Simulation summary

Sc2N (R-3m) was studied in r2SCAN, where its bulk modulus equals 106 GPa.

In2AsTe (R-3m) was studied in r2SCAN, where its modulus of elasticity in shear equals 34 GPa and its E equals 86 GPa.